1. RhSi (rhodium monosilicide) in #198: PBEsol + defect scattering theory (remark: not checked against measurements; this defect holds the excess only below a site fraction of about 1e-04 at 400 °C; only the initial slope, as a whole at.% may add far less; may not be converged with the cell's size) residual resistivity per at.% excess Rh in the dilute limit, with Si vacancies as the compensating defect 1120 μΩ-cm